dissociation of Si(NSi2H6)⁻ into Si⁻ and NSi2H6 in the gas phase / ωB97M-V//ωB97X-D3(BJ) (remark: not checked against measurements) / dissociation energy at 0 K: 4.04 eV
gaseous tris(tert-butyl)aluminium (Al(tBu)3), Al atom (bonded to 3 C), gas phase, single molecule / r²SCAN on r²SCAN+rVV10 geometries / Bader charge of Al (ground state): 2.18 e / Bader charge of Al (with the core hole, counting its charge): 2.05 e